DFT results

With DFT (PBE), we obtain for CGa₂S (#156) (remark: doubtful) a calculated minimum direct band gap of 1.046 eV.

Calculations on Ge₂NiRu (#4) with DFT (PBE) yield a minimum first-shell distance around Ru of 2.460 Å and a longest Ru–X distance (X = first-shell neighbor) of 3.041 Å.

Calculations on Ge₅S₂SeTe₂ (#107) with DFT (PBE) yield an atomic volume of 24.4 Å³/atom.

Calculations on ordered Si₀.₅Ge₀.₅ (#194) with PET-MAD-S 1.6 (machine-learned potential) yield a polycrystalline shear modulus in the Voigt-Reuss-Hill approximation of 32.68 GPa, a modulus of elasticity (Hill average) of 86.79 GPa and a ΔE (vs. Pmma phase) of 491.0 meV per atom.